Simulation summary

r²SCAN+rVV10 predicts that CsRbPb2Br6 (Pmn21) (remark: doubtful: it includes the strain energy of another functional's geometry) has an energy relative to the composition-weighted average of CsPbBr₃ and RbPbBr₃ in their Pnma forms of 0.114 meV per atom.
r²SCAN-L gives monoclinic Cs₃RbPb₄Br₁₂ (Pm) (remark: doubtful: it includes the strain energy of another functional's geometry) an energy relative to the composition-weighted average of CsPbBr₃ and RbPbBr₃ in their Pnma forms of 0.201 meV per atom.